Calculated properties

Crystal	Space group	Functional	Remark	Magnetic moment [μB per atom]
Nb2CaO6	Fm-3m	r2SCAN+rVV10	-	0.00
InSiSe3	P-31m	DFT-r2SCAN	-	0.00
Ni2TbP2	I4/mmm	DFT-r2SCAN	4f moments left out	0.00
SnZn3Cs2P4	Ibam	DFT-r2SCAN	-	0.00
CaNi2O5	Pmmn	DFT-r2SCAN	-	0.00
GaRuHf	P-62m	DFT-r2SCAN	-	0.00
InSc7Ag8Cs16Br48	Fm-3m	HSEsol	-	0.00
Nb7Zr8ScC16	P-1	DFT-r2SCAN	-	0.00
MnK2P2	Ibam	DFT-r2SCAN	the magnetic order is undecided	0.60
BaAs2Se4	P21/c	r2SCAN+rVV10	-	0.00
N8O16RhAs7F48	P-1	r2SCAN+rVV10	the magnetic order is undecided	0.03
AlSiTe3	P-31m	r2SCAN+D4	-	0.00